First-principles data

Q: What does DFT (PBEsol) give for AlWHfC (space group P-6m2, no. 187) (under 4 GPa pressure)?
A: The D(E) averaged from about 0.2 eV below to about 0.2 eV above EF is 0.532 states/eV per atom.

Q: What does DFT (PBEsol) give for corundum V2O3 (uniaxial strain ∥ [0001]: -1.2%) (remark: doubtful)?
A: The D(E) averaged from about 0.2 eV below to about 0.2 eV above EF is 0.316 states/eV per atom and the spin polarization ratio near the Fermi energy is 32.47 %.

Q: What does r2SCAN meta-GGA give for B2 ZnY (under 6 GPa pressure)?
A: The D(E) averaged from about 0.2 eV below to about 0.2 eV above EF is 0.938 states/eV per atom and the mean Fermi velocity ⟨vF⟩ is 3.550 10⁵ m/s.

Q: What does r2SCAN meta-GGA give for SnCdSeTe (space group R3m) (on the lattice of SnGeSeTe)?
A: The D(E) averaged from about 0.2 eV below to about 0.2 eV above EF is 0.080 states/eV per atom.

Task: estimate the DFT (PBEsol) result for NiPtGeSi (space group P2_1/m, no. 11) (uniaxial strain ∥ [010]: +3%, transverse dimensions constant).
Answer: D(E) averaged from about 0.2 eV below to about 0.2 eV above EF 0.367 states/eV per atom, elastic strain energy 8.453 meV atom⁻¹ and longitudinal stress in uniaxial tension (+) or compression (−) 6.153 GPa

Task: estimate the DFT (PBE) result for ZnTe (space group P6_3/mmc, no. 194).
Answer: D(E) averaged from about 0.2 eV below to about 0.2 eV above EF 0.290 states/eV per atom and mean Fermi velocity ⟨vF⟩ 5.115 10⁵ m/s

Task: estimate the WC result for nickeline (NiAs) (space group P63/mmc) (on the lattice of MnAs).
Answer: D(E) averaged from about 0.2 eV below to about 0.2 eV above EF 0.562 states/eV per atom, mean Fermi velocity ⟨vF⟩ 5.710 10⁵ m/s and maximum atom-resolved spin moment 0.000 μB

Q: What does DFT (PBE) give for SnLi2Sc2 (space group P4/mbm, no. 127)?
A: The D(E) averaged from about 0.2 eV below to about 0.2 eV above EF is 1.242 states/eV per atom.